Task: estimate the r2SCAN+rVV10 result for a (10-10)-oriented surface of hexagonal La-Bi compound La5Bi3 [P6_3/mcm].
Answer: E_surf 0.90 J m-2

Q: What does r2SCAN+D4 give for a (001)-oriented surface of monoclinic Cl5FN3Nb4Ti2 [Pc]?
A: The E_surf is 0.10 J m-2.